With DFT-LDA, we obtain for H1 N1 Sr1(100) [Cmcm] (12.9 Å film) an ionization energy of 2.52 eV.

Calculations on a neutral B interstitial in MgRh3B [Amm2] (30-atom cell, from the pure elements) with optB86b-vdW (remark: doubtful: it includes the strain energy of another functional's geometry) yield a formation energy E_f of 0.06 eV.

Calculations on the In_Ga defect (site 2 of 3) in Ga8 Ru1 Zr2 [P4/mmm] (1 in 32) with HSE06 hybrid DFT (remark: doubtful: it includes the strain energy of another functional's geometry) yield a substitution energy of 0.44 eV.

With HSE06 hybrid DFT, we obtain for a neutral H interstitial in Ni6AuCu2Sn3 [I4/mmm] (24-atom cell, from the pure elements) (remark: doubtful: it includes the strain energy of another functional's geometry) a formation energy E_f of 0.49 eV.

Calculations on the (001) surface of Sc2As [P4/nmm] (14.8 Å film) with HISS+SOC yield a density of states within about 0.2 eV of the Fermi energy of 0.739 states/eV per atom.

Calculations on the Gd_Ba defect in scheelite-type barium tungsten oxide [I4_1/a] (1 in 4) with r2SCAN meta-GGA yield a substitution energy of 1.18 eV.

Calculations on ordered Ba0.5Sr0.5O2 [Pmmm] with DFT-LDA yield a theoretical electronic band gap of 1.49 eV.

With r2SCAN meta-GGA, we obtain for ordered Mg0.5Zn0.5La(110) [Fm-3m] (13.4 Å film) a density of states within about 0.2 eV of the Fermi energy of 0.947 states/eV per atom.